Computed values

[HSE06] alpha-quartz germanium oxide, Cu hopping between interstitial positions, path: the lowest for long-range travel along one line, charge +2 (remark: not checked against measurements): diffusion barrier = 0.14 eV
[PBEsol on r2SCAN geometries] NbN (space group P-6m2), Au migration by the interstitial mechanism (remark: not checked against measurements): migration barrier within the (001) plane = 2.26 eV, migration barrier in all three dimensions = 3.27 eV, dissolution energy of Au at the rate-limiting saddle point (reference: bulk gold) = 15.29 eV, true interstitial energy above the ground-state configuration on a host lattice site = 1.29 eV, migration barrier for purely interstitial diffusion, without occupying a host lattice site = 1.98 eV
[r²SCAN] diffusion of the pair of substitutional P and a vacancy on Al sites in bulk CsCl-type IrAl (remark: not checked against measurements): migration barrier Em = 2.63 eV
[PBEsol on r2SCAN geometries] hafnium(IV) carbide (space group Fm-3m), vacancy-mediated Na diffusion, substitutional on the Hf site, paired with V_Hf (remark: not checked against measurements; a lower path may be missing; activation energies built on it missed their lab check): migration barrier in all three dimensions = 5.88 eV, highest saddle-point energy for solute jumps, relative to the most stable solute–vacancy pair = 4.73 eV
[HSE06] diffusion of the pair of substitutional As and a vacancy on Si sites along the Σ5 (001) twist grain boundary in diamond-cubic Si, defect charge 0 (remark: not checked against measurements): energy barrier to migration along [-130] = 2.72 eV
[PBEsol] diffusion of the pair of substitutional Ni and a vacancy on Al sites in bulk Al3Sc (remark: the same calculation in r2SCAN missed its lab check): migration barrier Em = 1.45 eV
[HSE06] rhombohedral lanthanum aluminum oxide (space group R-3c), Si hopping between interstitial positions, path: the lowest for long-range travel, charge +4 (remark: depends on the cell's size; not checked against measurements): diffusion barrier = 1.05 eV
[PBEsol on r2SCAN geometries] ZrC (space group Fm-3m), Ta migration by the vacancy mechanism, on Zr's site, paired with a vacancy of Zr (remark: not checked against measurements; a lower path may be missing; activation energies built on it missed their lab check): migration barrier in all three dimensions = 5.56 eV, highest saddle-point energy for solute jumps, relative to the most stable solute–vacancy pair = 5.23 eV
[r²SCAN] wurtzite beryllium monoxide, N hopping between interstitial positions, path: the lowest for long-range travel, charge -3 (remark: not checked against measurements): diffusion barrier = 2.92 eV, activation volume for migration (positive when the barrier increases with pressure) = 3.7 Å3, strain derivative of the migration barrier for biaxial strain in the (001) plane (tensile positive) = -14 meV/%, minimum strain derivative of the migration barrier over orientations, uniaxial stress along [100] (tensile strain positive) = -44 meV/%, maximum strain derivative of the migration barrier over orientations, uniaxial stress along [100] (tensile strain positive) = 53 meV/%
[RPBE] diffusion of the Ti vacancy along the coincidence interface of C54 TiSi2(001) with Si-terminated 3C-SiC(111), matched at 3:7 surface cells, rotated by 10.7°, SiC strained by 1.6% and 1%, with a the shortest axis and c the longest (remark: the same calculation in r2SCAN missed its lab check; an idealized interface): energy barrier to migration along [110] = 2.65 eV, in-plane diffusion barrier normal to [110] = 1.99 eV, lowest activation energy for migration along the boundary minus that in the bulk = -1.59 eV, migration barrier in the easiest direction minus the bulk's, plus the segregation energy = -3.48 eV
[r²SCAN] molybdenum monophosphide (space group P-6m2), Pt hopping between interstitial positions (remark: not checked against measurements): migration barrier within the (001) plane = 1.97 eV, migration barrier in all three dimensions = 2.01 eV, dissolution energy of Pt at the rate-limiting saddle point (reference: bulk platinum) = 7.49 eV
[r²SCAN] anatase (titanium(IV) oxide), He hopping between interstitial positions, path: the lowest for long-range travel, charge 0 (remark: not checked against measurements): diffusion barrier = 0.20 eV, activation volume for migration (positive when the barrier increases with pressure) = 1.4 Å3, strain derivative of the migration barrier for biaxial strain in the (001) plane (tensile positive) = 23 meV/%, minimum strain derivative of the migration barrier over orientations, uniaxial stress along [100] (tensile strain positive) = -13 meV/%, maximum strain derivative of the migration barrier over orientations, uniaxial stress along [100] (tensile strain positive) = 32 meV/%
[r²SCAN] TiC (space group Fm-3m), Na migration by the interstitial mechanism (remark: not checked against measurements): migration barrier in all three dimensions = 3.11 eV, dissolution energy of Na at the rate-limiting saddle point (reference: bulk sodium) = 10.43 eV, true interstitial energy above the ground-state configuration on a host lattice site = 2.34 eV, migration barrier for purely interstitial diffusion, without occupying a host lattice site = 0.77 eV
[optB86b-vdW on r2SCAN geometries] zirconium (space group P63/mmc), vacancy-mediated Na diffusion, substitutional on the Zr site, paired with V_Zr (remark: not checked against measurements): migration barrier within the (001) plane = 0.65 eV, upper bound on the migration barrier for three-dimensional diffusion = 0.75 eV, highest saddle-point energy for solute jumps, relative to the most stable solute–vacancy pair = 0.31 eV, impurity–vacancy binding energy (positive if attractive) = 0.19 eV
[r²SCAN] diffusion of the pair of substitutional Cl and a vacancy on Ni sites along the (101) twin boundary in MnP-type NiSi (remark: not checked against measurements; a lower path may exist): energy barrier to migration along [-101] = 2.43 eV
[r²SCAN] diffusion of the pair of substitutional Mg and a vacancy on Cu sites along the Σ5 (310)[001] symmetric tilt grain boundary in θ-CuAl2 (remark: not checked against measurements; the defect's lowest form includes an antisite, and might come apart; a path might leave an antisite behind; a lower path may exist): energy barrier to migration along [001] = 1.64 eV, energy barrier to migration along [1-30] = 2.61 eV, lowest activation energy for migration along the boundary minus that in the bulk = 0.52 eV, migration barrier in the easiest direction minus the bulk's, plus the segregation energy = 0.01 eV
[optB86b-vdW on r2SCAN geometries] dipalladium silicide (space group P-62m), vacancy-mediated Fe diffusion, substitutional on the Pd site, paired with V_Pd (remark: not checked against measurements; a lower path may be missing; activation energies built on it missed their lab check): migration barrier within the (001) plane = 1.01 eV, upper bound on the migration barrier for three-dimensional diffusion = 1.01 eV, highest saddle-point energy for solute jumps, relative to the most stable solute–vacancy pair = 1.01 eV
[RPBE on r2SCAN geometries] Ru2Al3 (space group I4/mmm), vacancy-mediated Ni diffusion, substitutional on the Al site, paired with V_Al (remark: not checked against measurements; an upper bound; activation energies built on it missed their lab check): migration barrier within the (001) plane = 0.81 eV, upper bound on the migration barrier for three-dimensional diffusion = 2.27 eV, highest saddle-point energy for solute jumps, relative to the most stable solute–vacancy pair = 0.35 eV
[optB86b-vdW on r2SCAN geometries] divanadium nitride (space group P-31m), Sb hopping between interstitial positions (remark: not checked against measurements): migration barrier within the (001) plane = 2.48 eV, upper bound on the migration barrier for three-dimensional diffusion = 3.19 eV, dissolution energy of Sb at the rate-limiting saddle point (reference: bulk antimony) = 9.41 eV
[optB86b-vdW on r2SCAN geometries] titanium monosilicide (space group Pnma), vacancy-mediated Rh diffusion, Si-site substitution plus Si vacancy, b < c < a cell convention (remark: not checked against measurements; an upper bound; activation energies built on it missed their lab check): activation energy for migration in the [010] direction = 2.14 eV, upper bound on the migration barrier for three-dimensional diffusion = 2.80 eV, highest saddle-point energy for solute jumps, relative to the most stable solute–vacancy pair = 1.57 eV
[optB86b-vdW on r2SCAN geometries] AuAl2 (space group Fm-3m), Ru migration by the vacancy mechanism, on Al's site, paired with a vacancy of Al (remark: not checked against measurements; an upper bound; activation energies built on it missed their lab check): migration barrier in all three dimensions = 2.28 eV, highest saddle-point energy for solute jumps, relative to the most stable solute–vacancy pair = 1.87 eV
[RPBE on r2SCAN geometries] iridium(IV) oxide (space group P42/mnm), Os hopping between interstitial positions (remark: not checked against measurements; a structure wasn't relaxed in its final electronic state): activation energy for migration in the [001] direction = 0.47 eV, migration barrier in all three dimensions = 1.52 eV, dissolution energy of Os at the rate-limiting saddle point (reference: bulk osmium) = 6.07 eV, true interstitial energy above the ground-state configuration on a host lattice site = 0.37 eV, migration barrier for purely interstitial diffusion, without occupying a host lattice site = 0.10 eV
[HSE06] c-indium sesquioxide, Ni hopping between interstitial positions, path: the lowest for long-range travel, charge +2 (remark: a loosely converged saddle; not checked against measurements): diffusion barrier = 1.25 eV, activation volume for migration (positive when the barrier increases with pressure) = 6.8 Å3
[r²SCAN] aluminium arsenide, diffusion of the Hf_Al-V_Al complex, path: the lowest for long-range travel, charge -2 (remark: not checked against measurements): diffusion barrier = 1.84 eV, activation volume for migration (positive when the barrier increases with pressure) = 4.6 Å3, strain derivative of the migration barrier for biaxial strain in the (001) plane (tensile positive), minimum over orientations = -60 meV/%, strain derivative of the migration barrier for biaxial strain in the (001) plane (tensile positive), maximum over orientations = 52 meV/%, minimum strain derivative of the migration barrier over orientations, uniaxial stress along [110] (tensile strain positive) = -40 meV/%, maximum strain derivative of the migration barrier over orientations, uniaxial stress along [110] (tensile strain positive) = 56 meV/%
[RPBE on r2SCAN geometries] Ta2AlC (space group P63/mmc), Nb hopping between interstitial positions (remark: not checked against measurements): migration barrier within the (001) plane = 1.20 eV, upper bound on the migration barrier for three-dimensional diffusion = 6.58 eV, dissolution energy of Nb at the rate-limiting saddle point (reference: bulk niobium) = 3.92 eV
[PBEsol on r2SCAN geometries] rhodium monosilicide (space group Pnma), vacancy-mediated Al diffusion, Si-site species + V_Si pair, cell setting with b < a < c (remark: not checked against measurements; activation energies built on it missed their lab check): activation energy for migration in the [010] direction = 0.91 eV, upper bound on the migration barrier for three-dimensional diffusion = 1.91 eV, highest saddle-point energy for solute jumps, relative to the most stable solute–vacancy pair = 0.81 eV
[r²SCAN] magnesium monoxide, S hopping between interstitial positions, path: the lowest for long-range travel within one plane, charge +2 (remark: not checked against measurements): diffusion barrier = 0.34 eV
[PBEsol on r2SCAN geometries] rhenium (space group P63/mmc), vacancy-mediated Sc diffusion, substitutional on the Re site, paired with V_Re (remark: not checked against measurements): migration barrier within the (001) plane = 1.74 eV, upper bound on the migration barrier for three-dimensional diffusion = 1.86 eV, highest saddle-point energy for solute jumps, relative to the most stable solute–vacancy pair = 0.11 eV, impurity–vacancy binding energy (positive if attractive) = 0.55 eV
[r²SCAN] Ta2N (space group P-31m), V migration by the vacancy mechanism, on Ta's site, paired with a vacancy of Ta (remark: not checked against measurements; activation energies built on it missed their lab check): migration barrier within the (001) plane = 3.55 eV, upper bound on the migration barrier for three-dimensional diffusion = 3.89 eV, highest saddle-point energy for solute jumps, relative to the most stable solute–vacancy pair = 2.84 eV
[r²SCAN] indium monophosphide, diffusion of the Sc_In-V_In complex, path: the lowest for long-range travel, charge -3: diffusion barrier = 1.60 eV
[optB86b-vdW on r2SCAN geometries] ruthenium monoaluminide (space group Pm-3m), vacancy-mediated Be diffusion, substitutional on the Ru site, paired with V_Ru (remark: not checked against measurements; an upper bound; activation energies built on it missed their lab check): migration barrier in all three dimensions = 2.30 eV, highest saddle-point energy for solute jumps, relative to the most stable solute–vacancy pair = 1.95 eV
[PBEsol on r2SCAN geometries] titanium disilicide (space group Fddd), vacancy-mediated Os diffusion, substitutional on the Ti site, paired with V_Ti, lattice parameters a < b < c (remark: not checked against measurements; activation energies built on it missed their lab check): activation energy for migration in the [011] direction = 4.62 eV, upper bound on the migration barrier for three-dimensional diffusion = 4.96 eV, highest saddle-point energy for solute jumps, relative to the most stable solute–vacancy pair = 4.62 eV